DFT results

Q: What does rev-vdW-DF2//r²SCAN+rVV10 give for trimethylaluminium adsorbed on a full inhibitor layer of acetic acid (bound by AcOH + OH* → C2H3O2* + H2O; 3.4 per nm²), less one molecule per cell, on OH-terminated amorphous SiO₂ (4.1 OH nm⁻²) (surface cell area 1.45 nm²) (remark: not checked against measurements; one patch of a glass that a learned potential made; the slab has a lower form)?
A: The molecular adsorption energy (negative if bound) is -0.96 eV.